r²SCAN gives Co3PtSi4 (space group R3) (sheared by +2.4% between the [0001] and [1-100] axes) a DOS near E_F (about ±0.2 eV) of 0.415 states/eV per atom.

GGA-PBE gives VCrB7C (space group Pm) (+2.25% biaxial strain in the (001) plane) a DOS near E_F (about ±0.2 eV) of 0.146 states/eV per atom.

GGA-PBEsol gives Pd2GeIn (space group C222) (P = 10 GPa) a DOS near E_F (about ±0.2 eV) of 0.454 states/eV per atom and a mean Fermi speed of 6.099 10⁵ m/s.

PW91 predicts that PtNiGe2 (space group P2_1/m) has a DOS near E_F (about ±0.2 eV) of 0.381 states/eV per atom.